Simulation summary

## CaCu$_{2}$Mg$_{2}$(110) slab (space group Cmc2$_{1}$, #36), d$_{slab}$ = 8.1 Å
HSE06 results
E$_{vac}$ − E$_{F}$: 3.5 eV

## GePdZr(001) slab (space group Pnma, #62), d$_{slab}$ = 3.8 Å
r²SCAN results
E$_{vac}$ − E$_{F}$: 3.5 eV

## Mo$_{2}$NbSe$_{4}$Te$_{2}$, neutral Te-on-Se antisite (Te$_{Se}$) (next to 2 Mo and 1 Nb) in a sheet, cell size N$_{atoms}$ = 27
GGA-PBEsol results
remark: doubtful
E$_{vac}$ − E$_{F}$: 5.0 eV

## Br$_{6}$MgSc$_{2}$ (space group C2/m, #12), two-dimensional (2D) nanosheet, thickness 1 layer
r2SCAN+D3(BJ) results
E$_{vac}$ − E$_{F}$: 3.6 eV

## B$_{2}$C$_{2}$Sr, slab model of the (100) surface, film thickness ca. 8 Å, Miller indices {110} in the underlying tetragonal lattice, Ga substitution at the outermost B positions
HSE06 results
E$_{vac}$ − E$_{F}$: 4.1 eV

## AuCu$_{8}$(101) slab (space group I4/mmm, #139), d$_{slab}$ = 9.9 Å
MS-B86bl results
E$_{vac}$ − E$_{F}$: 4.3 eV

## HfZr2Zn3 (space group P4/mmm), (110) surface, 11.6 Å film
vdW-DF-C09 results
E$_{vac}$ − E$_{F}$: 3.7 eV

## Al$_{3}$CoNiRh(110) slab (space group P4mm, #99), d$_{slab}$ = 8.2 Å
GGA-PBEsol results
E$_{vac}$ − E$_{F}$: 4.9 eV

## La$_{2}$Pd$_{2}$Sn, slab model of the (100) surface, thickness t ≈ 12 Å (ordered-cell indices), Lu substitution at the outermost La sites
v2-sregTM results
E$_{vac}$ − E$_{F}$: 3.5 eV

## FeRhSe2 (space group P-4m2), sheet, 1 layer
rVV10 results
E$_{vac}$ − E$_{F}$: 4.2 eV

## BiCaRh(010) slab (space group Pnma, #62), d$_{slab}$ = 9.3 Å
GGA-PBEsol results
E$_{vac}$ − E$_{F}$: 3.6 eV

## Sb$_{2}$ScY(10-10) slab (space group P-3m1, #164), d$_{slab}$ = 14.5 Å
GGA-PBEsol results
E$_{vac}$ − E$_{F}$: 4.6 eV

## AsPdS(001) slab (space group P2$_{1}$3, #198), d$_{slab}$ = 8.9 Å
v2-sregTM results
E$_{vac}$ − E$_{F}$: 5.2 eV

## Ta3W2C5 (space group Immm), (010) surface, 6.6 Å film
r²SCAN results
E$_{vac}$ − E$_{F}$: 3.7 eV

## Cu$_{5}$Pd$_{4}$(010) slab (space group Immm, #71), d$_{slab}$ = 8.0 Å
LDA results
E$_{vac}$ − E$_{F}$: 5.0 eV

## NbPd, (100) film, about 9 Å thick (on the ordered crystal's own axes), with Ta for the outermost Nb
optB88-vdW results
E$_{vac}$ − E$_{F}$: 4.8 eV